| Compound | Symmetry | Case | Functional | Remark | Isotropic hyperfine interaction with the ²⁹Si nucleus [MHz] | Anisotropic HF interaction constant b for ²⁹Si (defined by A∥ = a + 2b) [MHz] |
|---|---|---|---|---|---|---|
| 4H-SiC | P63mc | Mg on Si's site next to P on C's site, 4H polytype, charge 0, spin 1/2, on the quasi-cubic site of C and the quasi-cubic site of Si, about Cs symmetry, nucleus: Si with 4 C at 1.85 to 1.89 Å, 1.85 Å from the atom with the most spin, mean of 2 alike | PBEsol on HSE06 geometries | the isotropic part lacks core polarization | 16.9 | 0.22 |
| orthorhombic disilicon dinitride oxide | Cmc2_1, #36 | nitrogen-nitrogen pair (N_{O}–N_{O}), charge -1, spin 1/2, about Cs symmetry, nucleus: Si with 1 O at 1.62 Å and 3 N at 1.72 Å, 4.17 Å from the atom with the most spin, mean of 2 alike | hybrid DFT (HSE06) | this charge is never the stable one; the isotropic part lacks core polarization | -4.89 | -0.66 |
| hafnon (hafnium orthosilicate) | - | vacancy-lanthanum pair (V_{O}–La_{Hf}), charge 0, spin 1/2, about Cs symmetry, nucleus: Si with 3 O at 1.61 to 1.62 Å, with the most spin | r2SCAN on HSE06 geometries | this charge is never the stable one; the isotropic part lacks core polarization | -566 | -43.6 |
| zinc-blende Si0.5Ge0.5 | - | manganese atom occupying a silicon lattice site (Mn_{Si}), an ordered alloy, charge +1, spin 1, about Td symmetry, nucleus: Si with 4 Ge at 2.40 Å, 7.86 Å from the atom with the most spin, mean of 12 alike | r2SCAN on HSE06 geometries | may be spin-contaminated; the isotropic part lacks core polarization | 1.46 | 0.80 |
| α-quartz silicon dioxide | - | fluorine-zirconium pair (F_{i}–Zr_{Si}), charge 0, spin 1/2, about C1 symmetry, nucleus: Si with 4 O at 1.60 to 1.62 Å, 4.58 Å from the atom with the most spin | r2SCAN on HSE06 geometries | the isotropic part lacks core polarization | 1.03 | -0.26 |
| β-silicon nitride | - | titanium-carbon pair (Ti_{Si}–C_{Si}), charge -1, spin 1/2, about Cs symmetry, nucleus: Si with 4 N at 1.71 to 1.73 Å, 3.15 Å from the atom with the most spin | PBEsol on HSE06 geometries | the isotropic part lacks core polarization | -36.2 | -2.48 |
| diamond cubic Si | Fd-3m | interstitial Co, charge 0, spin 1/2, about D3d symmetry, nucleus: Si with 4 Si at 2.35 to 2.36 Å, 7.05 Å from the atom with the most spin, mean of 12 alike | r2SCAN on HSE06 geometries | not HSE06's ground state; the isotropic part lacks core polarization | 1.19 | -0.15 |
| zircon (ZrSiO4) | - | phosphorus-aluminum pair (P_{Si}–Al_{Si}), charge +1, spin 1/2, about Cs symmetry, nucleus: Si with 4 O at 1.63 Å, 3.32 Å from the atom with the most spin | r2SCAN on HSE06 geometries | the isotropic part lacks core polarization | 2.90 | -0.27 |